Calculated properties

## hexagonal SrAl2O4 (strontium aluminate) (P6122)
r2SCAN shifted to the HSE06 gap results
direct absorption onset at α = 1 μm⁻¹: 6.43 eV
calculated blueshift of the absorption onset from the bandgap: 0.76 eV
direct absorption onset at α = 10 μm⁻¹: 7.08 eV
direct absorption coefficient at 589 nm: 0.00 per μm
ideal solar cell efficiency η (thickness L = 0.5 μm, direct absorption): 0.0 %

## Li2BeH4 (P21/c)
r²SCAN results
electron density-of-states effective mass: 0.73 m₀
effective DOS Nc (T = 300 K): 1.6e+19 cm⁻³
energy separation to the next conduction band: 0.64 eV
effective mass (holes): 1.6 m₀
density-of-states mass md* for holes: 2.3 m₀
Nv at 300 K: 8.9e+19 cm⁻³

## K6AlP3 (P21/m)
HSE06 results
calculated electronic band gap: 1.31 eV

## monoclinic Cl6InTl5 (C2/m)
r2SCAN+rVV10 results
me*: 0.34 m₀